DFT results

Task: estimate the r2SCAN+U+rVV10 result for K2Co2O5 (space group Cmce).
Answer: density ρ 2.78 g/cm^3 and decomposition energy ΔEd (compound minus competing phases) 178 meV/atom